[r²SCAN] CdSc4HfAs6O24 in C2, neutral missing oxygen atom (v(O)): change in total cell magnetization due to one vacancy = 0.00 μB
[r2SCAN+rVV10] InBAs2 in I-42d, neutral missing indium atom (v(In)): change in total cell magnetization due to one vacancy = 0.00 μB
[r²SCAN] Pb3CdRu4O14 (lead cadmium ruthenium oxide) in R-3m, neutral missing oxygen atom (v(O)): change in total cell magnetization due to one vacancy = 0.16 μB
[r²SCAN] NaCdAlP2 (sodium cadmium aluminum phosphide) in P2/m, neutral missing cadmium atom (v(Cd)): change in total cell magnetization due to one vacancy = 0.00 μB
[r²SCAN] Cd7Ca8As6Se6 in Cm, neutral missing selenium atom (v(Se)): change in total cell magnetization due to one vacancy = 0.00 μB
[r²SCAN] La2CuAlO6 in R-3, neutral O vacancy: change in total cell magnetization due to one vacancy = 0.39 μB
[r2SCAN+rVV10] InLi5As2Te in I-4m2, neutral missing tellurium atom (v(Te)): change in total cell magnetization due to one vacancy = 0.00 μB
[GGA-PBEsol] TaPt5Zn in P4/mmm, neutral Pt vacancy: change in total cell magnetization due to one vacancy = 0.00 μB
[r²SCAN] ordered In0.5Ga0.5F2 in P21/c, neutral missing indium atom (v(In)): change in total cell magnetization due to one vacancy = 0.00 μB
[r²SCAN] Ag3BiAl4O12 in Im-3, neutral O vacancy: change in total cell magnetization due to one vacancy = 0.00 μB
[r²SCAN] monoclinic perovskite bismuth scandate, neutral missing bismuth atom (v(Bi)): change in total cell magnetization due to one vacancy = 1 μB
[r²SCAN] zinc-blende AlAs in F-43m, neutral Al vacancy: change in total cell magnetization due to one vacancy = 2.97 μB